Compound & Space group & Theory & Renormalised energy gap at 300 K based on r2SCAN phonons [eV] \\
\hline
CaSeO$_{3}$ & P2$_{1}$/c & HSE06's gap, shifted by Allen-Heine-Cardona theory (r²SCAN) and a learned potential's expansion (of a structure that only it relaxed) & 4.89 \\